Formula & Case & Theory & Remark & Clamped-ion permittivity ε_∞,a & ε_∞ (E ∥ b) & High-frequency dielectric constant along c \\
\hline
perovskite superlattice with SrTiO₃ and CaTiO₃ layered parallel to the (110) plane & 1 and 3 cation planes in turn, stress-free, space group Pcc2, pseudocubic axes a ≤ b & LDA & the same calculation in PBEsol on the r2SCAN+rVV10 structure missed its lab check & 6.14 & 6.14 & 5.84 \\